First-principles data

| crystal | space group | theory | Vzz(Zr) [×10²¹ V/m²] | EFG asymmetry parameter η at the Zr site | modulus of the zirconium nuclear quadrupole coupling e²Qq/h [MHz] | highest ν_NQR(Zr) [MHz] |
|---|---|---|---|---|---|---|
| ZrTi2Ni3PdAs4 | Pm | DFT-r2SCAN | 5.12 | 0.96 | 21.8 | 5.80 |